Calculated properties

[DD-PBE0 on HSE06 geometries] wurtzite GaN in P63mc, Ga on N's site, charge +2, spin 1, about C3v symmetry, nucleus: N with 4 Ga at 1.91 to 1.96 Å, 3.28 Å from the atom with the most spin, mean of 6 alike: isotropic ¹⁴N hfcc = 7.19 MHz, dipolar hyperfine coupling T of ¹⁴N (A∥ = A_iso + 2T) = 1.98 MHz, e²Qq/h (¹⁴N) = 0.51 MHz, integrated spin magnetization in the atom's Voronoi volume = 0.076 electrons
[PBEsol on HSE06 geometries] Si2N2O in Cmc21, vacancy of O next to a vacancy of Si, charge -3, spin 1/2, about C1 symmetry, nucleus: N with 2 Si at 1.61 to 1.62 Å, 3.77 Å from the atom with the most spin: isotropic ¹⁴N hfcc = 4.27 MHz, dipolar hyperfine coupling T of ¹⁴N (A∥ = A_iso + 2T) = 0.54 MHz, e²Qq/h (¹⁴N) = -1.06 MHz, integrated spin magnetization in the atom's Voronoi volume = 0.017 electrons
[PBEsol on HSE06 geometries] beta-Si3N4 in P63/m, C on Si's site, charge -1, spin 1/2, about C1 symmetry, nucleus: N with 2 Si at 1.62 to 1.63 Å, 2.43 Å from the atom with the most spin (remark: this charge is never the stable one): isotropic ¹⁴N hfcc = 19.6 MHz, dipolar hyperfine coupling T of ¹⁴N (A∥ = A_iso + 2T) = 1.94 MHz, e²Qq/h (¹⁴N) = 0.72 MHz, integrated spin magnetization in the atom's Voronoi volume = 0.048 electrons
[DD-PBE0 on HSE06 geometries] 2H-aluminium nitride, aluminum-site phosphorus (P_Al), charge -3, spin 1/2, about C1 symmetry, nucleus: N with 4 Al at 1.85 to 1.94 Å, 3.07 Å from the atom with the most spin (remark: this charge is never the stable one): isotropic ¹⁴N hfcc = 15.8 MHz, dipolar hyperfine coupling T of ¹⁴N (A∥ = A_iso + 2T) = 1.89 MHz, e²Qq/h (¹⁴N) = -0.26 MHz, integrated spin magnetization in the atom's Voronoi volume = 0.043 electrons
[DD-PBE0 on HSE06 geometries] quartz (silicon(IV) oxide) in No. 154, hydrogen-nitrogen pair (Hᵢ–N_O), charge +1, spin 1/2, about C1 symmetry, nucleus: N with 1 H at 1.03 Å and 2 Si at 1.80 to 1.81 Å, part of the defect and with the most spin: isotropic ¹⁴N hfcc = 39.0 MHz, dipolar hyperfine coupling T of ¹⁴N (A∥ = A_iso + 2T) = 43.8 MHz, e²Qq/h (¹⁴N) = 4.32 MHz, integrated spin magnetization in the atom's Voronoi volume = 0.864 electrons
[r²SCAN on HSE06 geometries] beta-gallium sesquioxide, oxygen-site nitrogen (N_O), charge +2, spin 1/2, on the O site with 3 Ga at a mean 1.91 Å, about C1 symmetry, nucleus: N with 1 O at 1.35 Å and 2 Ga at 1.95 to 2.10 Å, part of the defect and with the most spin (remark: in a test radical the isotropic part was over 25% off the all-electron value): isotropic ¹⁴N hfcc = 54.7 MHz, dipolar hyperfine coupling T of ¹⁴N (A∥ = A_iso + 2T) = 36.6 MHz
[PBEsol on HSE06 geometries] tetragonal germanium(IV) oxide, hydrogen-nitrogen pair (Hᵢ–N_O), charge +1, spin 1/2, about Cs symmetry, nucleus: N with 3 Ge at 1.90 to 1.95 Å, part of the defect and with the most spin: isotropic ¹⁴N hfcc = 24.0 MHz, dipolar hyperfine coupling T of ¹⁴N (A∥ = A_iso + 2T) = 36.7 MHz, e²Qq/h (¹⁴N) = 2.59 MHz, integrated spin magnetization in the atom's Voronoi volume = 0.774 electrons
[PBEsol on HSE06 geometries] diamond cubic elemental silicon in No. 227, nitrogen-carbon pair (N_Si–C_Si), charge 0, spin 1/2, about C3v symmetry, nucleus: N with 3 Si at 1.83 Å, part of the defect, 3.56 Å from the atom with the most spin (remark: sensitive to the k-mesh; rough, as it's sensitive to the k-mesh): isotropic ¹⁴N hfcc = 8.38 MHz, dipolar hyperfine coupling T of ¹⁴N (A∥ = A_iso + 2T) = 0.13 MHz